Computed values

Task: estimate the r²SCAN result for NaCaLuH6 (sodium calcium lutetium hydride) (P-6, hexagonal) (+1.6% biaxial strain in the (11-20) plane, other dimensions held).
Answer: calculated band gap 3.55 eV